Calculations on a free-standing (011) film of 8 cation layers cut from polar orthorhombic (Pca21) HfO2 (polar axis c, at +3% biaxial strain, with 1 × (OH⁻ added on the positive face and H⁺ added on the negative face) per 39 Å² cell) with r2SCAN+rVV10 (remark: not checked against measurements) yield an average M–O_2c bond length on the negative polar face of 2.07 Å, a ⟨q_Bader⟩ of O bound to 2 cations at the P− face of -1.32 e, an average M–O_3c bond length on the negative polar face of 2.13 Å, a ⟨q_Bader⟩ of O bound to 3 cations at the P− face of -1.32 e, an average bond length of OH coordinated to 2 cations on the negatively polarized surface of 2.21 Å and a mean Bader charge on OH bonded to 2 cations at the negative polar face of -0.71 e.